DFT results

[r2SCAN] Li2C3Se (R32): volume = 14.6 Å³/atom
[r²SCAN+U+rVV10] molybdenum iodide (MoI₃) (R3̄, rhombohedral): density = 5.40 g/cm³